Benchmark for MnBr2·2H2O (C2/m)

### Density
| source | value | notes |
|---|---|---|
| r²SCAN+U+rVV10 | 3.22 g/cm³ | calculated |
| r²SCAN+rVV10 | 3.25 g/cm³ | calculated |
| PBE | 2.854 g/cm³ | calculated |
| lab | 3.102 g/cm³ | single crystal, 298 K, X-ray density, X-ray Weissenberg |